First-principles data

solid Ni(C7H18P2)2 (SMILES of C7H18P2: CP(C)CCCP(C)C) (molecular crystal, space group C2/c, Z = 2 in the primitive cell) was studied in rev-vdW-DF2, where its average nickel–phosphorus bond length equals 2.146 Å, its shortest intermolecular H···H distance equals 2.09 Å, its shortest C···H contact between neighbouring molecules equals 2.93 Å and its shortest intermolecular C···C distance equals 3.76 Å.